Calculated properties

crystal & space group & system & functional & result \\
\hline
TaTi7Ru6Cu2 & Pmmm & middle pair & r2SCAN & density of states within about 0.4 eV of the Fermi level 0.515 states/eV per atom; interaction energy of the pair (negative for attraction) 0.004 eV \\
ScAl2Si & I-4m2 & - & PBEsol & density of states within about 0.4 eV of the Fermi level 0.363 states/eV per atom \\
LaPt3B & P4mm & substitutional gold on the platinum site (AuPt) (9-fold site), 8.33% Au & OFR2 & density of states within about 0.4 eV of the Fermi level 0.345 states/eV per atom \\
MgSc2Ge2 & P4/mbm & - & HSE06 & density of states within about 0.4 eV of the Fermi level 0.248 states/eV per atom \\
CaRhZn2 & Cmcm & - & HSEsol+SOC & density of states within about 0.4 eV of the Fermi level 0.349 states/eV per atom \\
TiRhAs & P31m & neutral rhodium vacancy (VRh), 27-atom cell & HSE06 & density of states within about 0.4 eV of the Fermi level 0.477 states/eV per atom \\
SnGe & Cm & neutral germanium vacancy (VGe) (next to 1 Ge and 3 Sn), 36-atom cell & PBEsol & density of states within about 0.4 eV of the Fermi level 0.268 states/eV per atom \\
Mg3WN3 & Cmcm & substitutional oxygen on the nitrogen site (ON) (site 1 of 2), 8.33% O & PBEsol & density of states within about 0.4 eV of the Fermi level 0.203 states/eV per atom \\
Ti3Nb13 & Amm2 & substitutional molybdenum on the titanium site (MoTi) (next to 12 Nb and 2 Ti), 1 in 6 & SOGGA & density of states within about 0.4 eV of the Fermi level 1.454 states/eV per atom \\
FeZn6 & Fm-3m & substitutional manganese on the iron site (MnFe), 1 in 4 & PBEsol & density of states within about 0.4 eV of the Fermi level 0.325 states/eV per atom; spin polarisation near the Fermi level 25.51 %; net spin moment of the cell 3.811 μB; largest spin moment on one atom 1.644 μB \\
CrMnNi6 & P4/mmm & - & r2SCAN & density of states within about 0.4 eV of the Fermi level 0.869 states/eV per atom; spin polarisation near the Fermi level 12.61 %; largest spin moment on one atom 3.660 μB \\
T′-La2CuO4 & I4/mmm & - & SG4 & density of states within about 0.4 eV of the Fermi level 0.303 states/eV per atom \\
La6Rh2CoAu & R3 & substitutional platinum on the rhodium site (PtRh) (next to 1 Au and 6 La), 1 in 8 & vdW-DF-C09 & density of states within about 0.4 eV of the Fermi level 0.881 states/eV per atom \\
Mn4Rh3AuSb4 & P-43m & - & PBEsol & density of states within about 0.4 eV of the Fermi level 0.476 states/eV per atom; spin polarisation near the Fermi level 34.41 %; largest spin moment on one atom 3.590 μB; magnetocrystalline anisotropy (positive for an easy axis) 0.000 meV/atom; magnetocrystalline anisotropy per volume (positive for an easy axis) 0.000 MJ/m³; orbital moment of the most magnetic element 0.029 μB \\
VCr3 & Cmcm & - & HSE06 & density of states within about 0.4 eV of the Fermi level 0.445 states/eV per atom \\
Hf4Co7Ge6 & Im-3m & Cd substituting for Ge, 8.33% Cd & r2SCAN & density of states within about 0.4 eV of the Fermi level 0.379 states/eV per atom \\
TiWCN & P3 & Nb substituting for Ti (site 3 of 3), 1 in 9 & HSE06 & density of states within about 0.4 eV of the Fermi level 0.253 states/eV per atom \\
D022 TaAl3 & I4/mmm & Pd substituting for Al (site 2 of 2), 1 in 27 & PBEsol & density of states within about 0.4 eV of the Fermi level 0.275 states/eV per atom \\
TaW2MoN4 & P-6m2 & C substituting for N (next to 3 Mo and 3 W), 1 in 16 & rMS-RPBEl & density of states within about 0.4 eV of the Fermi level 0.294 states/eV per atom \\
MgZrPdAg & F-43m & neutral magnesium-on-zirconium antisite defect (MgZr), 32-atom cell & r2SCAN & density of states within about 0.4 eV of the Fermi level 0.599 states/eV per atom \\
Mg2RhAl3 & P63/mmc & neutral magnesium vacancy (VMg), 36-atom cell & r2SCAN & density of states within about 0.4 eV of the Fermi level 0.396 states/eV per atom \\
AlIn3Ga2Te6 & Cm & - & LDA & density of states within about 0.4 eV of the Fermi level 0.381 states/eV per atom; energy of mixing from In2GaTe3 and Al2GaTe3 in the C2/m structure -0.136 meV/atom \\
Ca3AlO & Pm-3m & - & BLYP+SOC & density of states within about 0.4 eV of the Fermi level 0.596 states/eV per atom \\
ScRh6Ga5 & C2/m & neutral scandium-on-rhodium antisite defect (ScRh) (next to 7 Ga, 6 Rh and 1 Sc), 36-atom cell & TASK & density of states within about 0.4 eV of the Fermi level 0.352 states/eV per atom \\